Q: What does vdW-DF-cx give for a neutral Ca vacancy in Ca2PdIn (P4/mmm) (32-atom cell, from the pure elements) (remark: doubtful: it includes the strain energy of another functional's geometry)?
A: The formation energy is 1.6 eV.

Task: estimate the r2SCAN result for a neutral Pd vacancy (14-fold site) in Ti3Pd4 (R-3) (28-atom cell).
Answer: density of states within about 0.4 eV of the Fermi level 0.951 states/eV per atom

Q: What does SCAN+rVV10 give for C₂OZr₆ (Pnnm) (remark: doubtful: it includes the strain energy of another functional's geometry)?
A: The formation energy is -1.2 eV per atom.

Task: estimate the r2SCAN-L result for Co₅IrNi (I4mm).
Answer: net magnetic moment 1.3 μB per atom

Task: estimate the PBEsol result for a neutral zirconium self-interstitial in O₄WZr (I4₁/amd) (24 atoms per supercell) (remark: doubtful: a label or description may not fit the structure that was computed).
Answer: density of states within about 0.4 eV of the Fermi level 0.423 states/eV per atom

Task: estimate the HISS result for a (100) film of InP (around 14 Å in thickness).
Answer: calculated band gap 2.2 eV

Q: What does WC give for the MgRhZr₂ (110) surface (P4mm) (9.1 Å thin film)?
A: The density of states within about 0.2 eV of the Fermi level is 0.852 states/eV per atom.

Task: estimate the HISS result for the (100) surface of Ni3Sb (I4/mmm) (7.3 Å film) (remark: doubtful: it includes the strain energy of another functional's geometry).
Answer: surface energy 1.9 J/m²

Q: What does PBEsol+D3 give for BaSSe₂ (P-42₁m)?
A: The calculated widest gap near the Fermi level is 0.875 eV and the calculated gap between filled and empty levels is 0.875 eV.

Q: What does HSE06 give for Pb2TiZrO6 (Pmm2)?
A: The calculated band gap is 3.4 eV.

Task: estimate the r2SCAN+D3(BJ)-ATM result for a sheet of SbSeCl (C2/m) (2 layers).
Answer: cleavage energy 0.2 J/m²

Q: What does PBEsol give for niobium incorporated on the scandium sublattice (14-fold site) in Mg₅Sc₃ (Cmmm) (substituted fraction x = 1/12)?
A: The density of states within about 0.4 eV of the Fermi level is 0.864 states/eV per atom.

Task: estimate the r2SCAN result for the neutral tantalum vacancy in Au₅Ta (P4/mmm) (24-atom host supercell, Au-rich regime).
Answer: formation energy 1.1 eV

Task: estimate the PBEsol+DMFT result for Ba₃NiO₄ (R-3c).
Answer: largest lasting moment of a d shell in the paramagnet 1.885 μB and largest instantaneous moment of a d shell 1.930 μB

Q: What does HISS give for Fr2CrSe2 (Ibam)?
A: The largest spin moment on one atom is 3.602 μB.

Q: What does r2SCAN give for cobalt incorporated on the manganese sublattice in IrMn₂N (P-6m2) (substituted fraction x = 1/18)?
A: The lattice constant a is 2.651 Å, the lattice constant c is 6.604 Å, the mean distance from the doped site to its 3 nearest neighbours is 1.968 Å and the change in volume per atom is 0.037 %.